The recoil ejection of GeCl from the surface of Si0.5Ge0.5(100)-(2×1) with one H on each dimer atom, then H replaced by Cl at 4.9 per nm² (E_kick = 7.038 eV away from the surface along its normal, on GeCl as a whole, single run, 2 Ge-Ge and 1 Ge-Si anchoring bonds, Ge 2.06 Å below the topmost atom, 1.22 nm² cell, 0 K) was studied in r2SCAN molecular dynamics, where its vertical displacement of GeCl at 176.79 fs equals 3.52 Å and its vertical displacement of GeCl at 227.39 fs equals 4.01 Å.